With r²SCAN, we obtain for Li₄Ta₃NbO₁₂ (R3) a large-polaron binding energy for holes of 405 meV and a binding energy Eb of the Frohlich electron polaron of 284 meV.

With r²SCAN, we obtain for Ga₇AlSb₈ (F-43m) a large-polaron binding energy for holes of 2 meV and a binding energy Eb of the Frohlich electron polaron of 1 meV.

Calculations on LiSr₃TaO₆ (R-3c) with r²SCAN yield a large-polaron binding energy for holes of 379 meV and a binding energy Eb of the Frohlich electron polaron of 223 meV.

With r²SCAN, we obtain for BiO₂ (C2/c) a large-polaron binding energy for holes of 170 meV and a binding energy Eb of the Frohlich electron polaron of 92 meV.